harmonic transition-state theory on r2SCAN+rVV10//rev-vdW-DF2 predicts that the reaction CH2CH* → CH2* + CH* on Rh(100) (remark: the same calculation in rev-vdW-DF2 missed its lab check on barriers) has a log₁₀ of the forward rate constant k_f (s⁻¹) at 200 °C of 1.5, a log₁₀ of the forward rate constant k_f (s⁻¹) at 300 °C of 3.6, a log₁₀ of the forward rate constant k_f (s⁻¹) at 400 °C of 5.0 and a log10 k_b (s⁻¹ per site, unit coverages) at 300 °C of -2.3.
r2SCAN gives a Ga atom (bonded to 4 O at 1.84 to 1.88 Å) in amorphous phase of In-Ga-Zn-O with 2:1:3 cation stoichiometry (melt-quench model no. 6, without defects) (remark: such values missed their lab check; a learned potential made the glass) a ⁷¹Ga quadrupolar coupling constant C_Q of 8.8 MHz and an EFG asymmetry parameter η of 0.69.
r2SCAN+rVV10//rev-vdW-DF2 predicts that CH₃CH* → CH₃* + CH* on the Al/Cu-terminated η2-CuAl(001) surface, indexed with b < c < a (remark: not checked against measurements) has an energy of reaction with all species adsorbed separately of -0.22 eV.
r2SCAN+rVV10 predicts that a free-standing rutile (P42/mnm) GeO₂(001) slab with 10 cation layers (cell: 2×2, cell area: 78 Å², H₂O uptake: 8 per face per cell) (remark: this method missed its lab check) has a specific surface energy (mean of both faces, relative to the crystal and free H2O at 0 K) of -0.43 J m⁻² and a total-energy change on adsorption per H₂O added to the pristine slab (negative if stabilizing) of -1.813 eV.
LAK on r2SCAN geometries gives substitutionally Br-doped w-CdS (P6₃mc), Br_S at 1.39% site fraction of the S sublattice, 2.8×10²⁰ cm⁻³ (ordered doping with neutral centers, lattice parameters constrained to undoped r2SCAN+rVV10 values, excluding spin-orbit coupling) (remark: the same calculation in HSE06 missed its lab check) an optical effective mass for E ∥ c (pure host, rigid bands, equal electron count) of 0.300 m_e and a conductivity effective mass perpendicular to c (pristine host, rigid-band model, same electron density) of 0.325 m_e.
HSE06 gives O in an interstitial position paired with an O-for-N substitution in β-Si₃N₄ (3-coordinate N site, mean N–Si bond length 1.74 Å, spin-only moments 1 μB (charge -2) and 0 μB (charge -3)) (remark: one charge is never the lowest (negative U)) a trap level E_t − E_v (2-/3-) of 4.63 eV and a trap depth E_c − E_t (2-/3-) of 1.14 eV.
RPBE gives a lone Ir ad-atom on Zn(0001) (remark: the same calculation in r2SCAN+rVV10 missed its lab check on barriers; the adatom is metastable, as it's lower once it enters or rearranges the surface; the adatom is partly embedded, or the surface buckles under it) an E_d (hopping, easiest direction) of 0.760 eV.
HSE06 on r2SCAN geometries predicts that BAs (F-43m) (in biaxial tension in (110), equal strains in the plane, free along its normal) (remark: not checked against measurements) has a theoretical biaxial strength estimated at the peak-stress strain from r2SCAN of 29.1 GPa.
LAK + Landauer transport gives C solute at the fcc Ir Σ3 (112)[11̄0] STGB (interstitial, 1.38 solute atoms/nm²) (remark: the same calculation in r2SCAN missed its lab check on pure metals' clean boundaries; may not be converged) an additional specific resistance due to the solute of -0.025 fΩ m², a RA product of 0.578 fΩ m², a mean electron reflectance of 53.1 % and a ballistic Landauer conductance per unit area of 0.9194 ×10¹⁵ S/m².
r2SCAN+rVV10 predicts that acetylacetone (enol) adsorbed on AlN(0001), with three F for every four top Al atoms (coverage 1.00 per nm², intact) (remark: the slab has an unscreened polarization field; a bond of the surface opens) has a shortest bond length between an O atom of the adsorbate and an Al atom of the surface of 1.77 angstrom, a shortest hydrogen bond donated by the adsorbate's O-H group, H···F distance of 1.46 angstrom, a largest Δr(C–O) upon adsorption of 0.056 angstrom and a maximum adsorption-induced C–C bond length change of -0.030 angstrom.
HSE06 on r2SCAN geometries predicts that a Ga atom (bonded to 4 O; 3.53 Å from the defect) at interstitial H (charge -1; as H on metal; nearest metals Zn at 1.6 Å, Zn at 1.7 Å, Ga at 2.7 Å, Zn at 3.0 Å and Ga at 3.5 Å) in amorphous Ga-Zn-O with Ga:Zn = 1:2 (remark: such values missed their lab check; a learned potential made the glass; usually not the lowest form at this charge; includes a lasting rearrangement of the glass) has a ⁷¹Ga quadrupolar coupling constant C_Q of -11.8 MHz.
r2SCAN gives interstitial hydrogen in amorphous indium–gallium–tin–zinc oxide, In:Ga:Sn:Zn = 2:1:1:2 (hydroxyl on Sn and In (O–metal distances 2.08 and 2.13 Å in that order), charge +1, closest O to H outside the hydroxyl at 1.58 Å) (remark: a learned potential made the glass; this method's wavenumbers just missed their lab check) a harmonic wavenumber of the O–H stretching mode of 2959 cm^-1, a r(O–H) of 1.002 angstrom and a Bader net charge on hydrogen of 0.62 e.